| crystal | symmetry | functional | remark | mixing enthalpy with respect to Cmmm Nb3Pd and Cmmm Hf3Pd [meV/atom] |
|---|---|---|---|---|
| HfNb5Pd2 | Immm | r2SCAN | doubtful: the cell and its end members may not have kept one structure | 82.21 |